DFT results

DFT (PBEsol) predicts that ordered Ta0.5Nb1.5O5 in Pm, No. 6 has a Ta–neighbour distance averaged over the 5 closest atoms of 1.926 angstrom and a Nb–neighbour distance averaged over the 5 closest atoms of 1.922 angstrom.